Simulation summary

* Ag₄Cd₂SnGeS₈ [Pm, monoclinic]: LC-ωPBE (remark: doubtful: it includes the strain energy of another functional's geometry) energy of mixing ΔE_mix (reference states: Ag₂CdGeS₄ and Ag₂CdSnS₄, both in space group Pmn21) 2.263 meV atom⁻¹